First-principles data

rhombohedral HfMoCSi (R3m) by LAK => calculated band gap 0.00 eV
antimony phosphide, nanosheet, ε_biax = +4.5% in plane by r2SCAN+D3(BJ) => calculated band gap 0.40 eV
In6SbAs5 (P3m1), -2% uniaxial strain along [0001] by PBE+D3(BJ) => calculated band gap 0.00 eV
cubic titanium dioxide (Fd-3m) by DFT-HSE06 => calculated band gap 5.06 eV; vs lab value: TiO2 (anatase, I41/amd): band gap 3.2 eV (bulk value)
tetragonal InAlSb2 (P-4m2), keeping the GaAlSb2 lattice by DFT-PBE => calculated band gap 0.84 eV
hexagonal Hf3C2 (P63/mmc), at 6 gigapascals by DFT-r2SCAN => calculated band gap 0.00 eV
rhombohedral Sc4AlN5 (R-3m), uniaxial [0001] strain of +1.2% by DFT-PBEsol (remark: doubtful: the gap is so narrow that the bands may be crossed or inverted) => calculated band gap 0.10 eV
Cs2HgCl4 (P21), -0.8% biaxial strain in the (010) plane by HSE06@PBE => calculated band gap 4.38 eV